glassy (ZrO2)0.895(Y2O3)0.105 | r2SCAN+rVV10 (remark: a learned potential made the glass) | harmonic heat capacity (100 K): 0.179 J/(g K) | harmonic heat capacity (150 K): 0.281 J/(g K) | harmonic heat capacity (200 K): 0.360 J/(g K) | harmonic heat capacity (250 K): 0.417 J/(g K) | harmonic heat capacity (300 K): 0.458 J/(g K) | harmonic heat capacity (400 K): 0.509 J/(g K)
glassy Ga30Ge10Te44Se16 | r2SCAN+rVV10 (remark: a learned potential made the glass) | harmonic heat capacity (100 K): 0.191 J/(g K) | harmonic heat capacity (150 K): 0.222 J/(g K) | harmonic heat capacity (200 K): 0.236 J/(g K) | harmonic heat capacity (250 K): 0.243 J/(g K) | harmonic heat capacity (300 K): 0.247 J/(g K) | harmonic heat capacity (400 K): 0.251 J/(g K)
glassy 41.8Ta2O5·32.6BaO·25.5SiO2 | r2SCAN+rVV10 (remark: a learned potential made the glass) | harmonic heat capacity (500 K): 0.376 J/(g K) | harmonic heat capacity (600 K): 0.391 J/(g K)
amorphous Si90B10 oxynitride with 68% N | r2SCAN+rVV10 (remark: a learned potential made the glass) | harmonic heat capacity (100 K): 0.181 J/(g K) | harmonic heat capacity (150 K): 0.333 J/(g K) | harmonic heat capacity (200 K): 0.475 J/(g K) | harmonic heat capacity (250 K): 0.600 J/(g K) | harmonic heat capacity (300 K): 0.706 J/(g K) | harmonic heat capacity (400 K): 0.869 J/(g K)
amorphous Al88Y6.4Ni5.6 | r²SCAN (remark: a learned potential made the glass) | harmonic heat capacity (100 K): 0.382 J/(g K) | harmonic heat capacity (150 K): 0.532 J/(g K) | harmonic heat capacity (200 K): 0.614 J/(g K) | harmonic heat capacity (250 K): 0.660 J/(g K) | harmonic heat capacity (300 K): 0.688 J/(g K) | harmonic heat capacity (400 K): 0.719 J/(g K)
glassy Si38C21N12H29 (at.%, density 2.510 g/cm³) | r2SCAN+rVV10 (remark: a learned potential made the glass) | harmonic heat capacity (100 K): 0.187 J/(g K) | harmonic heat capacity (150 K): 0.358 J/(g K) | harmonic heat capacity (200 K): 0.526 J/(g K) | harmonic heat capacity (250 K): 0.680 J/(g K) | harmonic heat capacity (300 K): 0.814 J/(g K) | harmonic heat capacity (400 K): 1.02 J/(g K)
glassy Zr0.85La0.15O1.4N0.35 | r2SCAN+rVV10 (remark: a learned potential made the glass) | harmonic heat capacity (100 K): 0.172 J/(g K) | harmonic heat capacity (150 K): 0.264 J/(g K) | harmonic heat capacity (200 K): 0.334 J/(g K) | harmonic heat capacity (250 K): 0.385 J/(g K) | harmonic heat capacity (300 K): 0.422 J/(g K) | harmonic heat capacity (400 K): 0.467 J/(g K)
glassy Ge28Sb5Te24Se43 | r2SCAN+rVV10 (remark: a learned potential made the glass) | harmonic heat capacity (100 K): 0.198 J/(g K) | harmonic heat capacity (150 K): 0.231 J/(g K) | harmonic heat capacity (200 K): 0.248 J/(g K) | harmonic heat capacity (250 K): 0.256 J/(g K) | harmonic heat capacity (300 K): 0.261 J/(g K) | harmonic heat capacity (400 K): 0.267 J/(g K)
glassy Si0.95B0.05O0.282N1.129 | r2SCAN+rVV10 (remark: a learned potential made the glass) | harmonic heat capacity (500 K): 0.966 J/(g K) | harmonic heat capacity (600 K): 1.04 J/(g K)
an amorphous solid of 5.0% H, 53.5% N, 41.5% Si by atoms, at 2.8 g/cm³ | r2SCAN+rVV10 (remark: a learned potential made the glass) | harmonic heat capacity (500 K): 0.995 J/(g K) | harmonic heat capacity (600 K): 1.07 J/(g K)
glassy 19In2O3·33.3SnO2·23.8ZnO·23.8ZrO2 | r2SCAN+rVV10 (remark: a learned potential made the glass) | harmonic heat capacity (500 K): 0.467 J/(g K) | harmonic heat capacity (600 K): 0.481 J/(g K)
amorphous Hf70Ba18Ti12 oxide | r2SCAN+rVV10 (remark: a learned potential made the glass) | harmonic heat capacity (500 K): 0.342 J/(g K) | harmonic heat capacity (600 K): 0.353 J/(g K)